Y3Zn2 (space group P4/mbm); r²SCAN; interband part of Im ε(ω) at a photon energy of 0.5 eV: 117; interband part of Im ε(ω) at a photon energy of 0.75 eV: 54; interband part of Im ε(ω) at a photon energy of 1 eV: 41; interband part of Im ε(ω) at a photon energy of 1.25 eV: 26; interband part of Im ε(ω) at a photon energy of 1.5 eV: 18; interband part of Im ε(ω) at a photon energy of 2 eV: 9.5
In₂Au₂Ag (space group No. 59); r²SCAN; ωp: 6.98 eV; vF,rms: 11.3 ×10⁵ m/s; figure of merit ρ0λ: 11.8 ×10⁻¹⁶ Ω m²; min. plasma freq.: 6.00 eV; maximum plasma frequency: 7.70 eV; product of bulk resistivity and mean free path (ρ0λ) along the optimal axis: 9.80 ×10⁻¹⁶ Ω m²
CaLa2Ni (space group Cmcm); r²SCAN; Ca-site Vzz: -2.03 ×10²¹ V/m²; ηQ(Ca): 0.64; magnitude of the Ca quadrupole coupling constant: 2.00 MHz; highest ν_NQR(Ca): 0.411 MHz; La-site Vzz: 2.47 ×10²¹ V/m²; ηQ(La): 0.98
Y₂PmK₃Te₆ (space group No. 12); r2SCAN+rVV10; NN Y–Te separation: 3.10 angstrom; NN Pm–Te separation: 3.15 angstrom; NN K–Te separation: 3.45 angstrom
NiZn₂TeO₆ (space group No. 15); HSE; theoretical smallest valence-to-conduction band separation at the same k-point: 2.30 eV; theoretical band gap in the presence of spin-orbit coupling: 2.23 eV
Zr₄AgS₈ (space group No. 216); r²SCAN; ωp: 2.05 eV; vF,rms: 3.48 ×10⁵ m/s; figure of merit ρ0λ: 41.4 ×10⁻¹⁶ Ω m²
CuPd₂Ti (space group No. 123); r²SCAN; ρλ along the worst axis: 20.5 ×10⁻¹⁶ Ω m²
Ga₇Ir₂Y₃ (space group No. 65); r²SCAN; Ga 4p PDOS per atom integrated over occupied states: 2.1; centroid of the occupied Ga 4p PDOS (EF = 0): -3.10 eV
Cs2Ag2MnCl6 (space group C2/m); r2SCAN+U+rVV10; magnetic moment: 0.00 Bohr magnetons per atom
NiNb₄C₂ (space group No. 63); r²SCAN; NN Nb–C separation: 2.17 angstrom; NN Nb–Ni separation: 2.50 angstrom
VZn₂O₄ (space group No. 91); HSE; theoretical VBM–CBM gap: 2.76 eV
Zr₂Te₄O₁₁Cl₂ (space group No. 2); HSE; theoretical smallest valence-to-conduction band separation at the same k-point: 4.28 eV; theoretical band gap in the presence of spin-orbit coupling: 4.15 eV; theoretical minimum direct band gap with spin-orbit coupling: 4.24 eV